Computed values

tetragonal HfZr2NiRu2 (space group #107) by HSEsol (remark: doubtful: the cell and its end members may not have kept one structure) → ΔH_mix relative to HfZr2Ru3 (P4/mmm) and HfZr2Ni3 (P4/mmm) 37.90 meV/atom
tetragonal Hf2Zr4Ni5Ru (space group #107) by r2SCAN meta-GGA (remark: doubtful: the cell and its end members may not have kept one structure) → ΔH_mix relative to HfZr2Ru3 (P4/mmm) and HfZr2Ni3 (P4/mmm) 13.11 meV/atom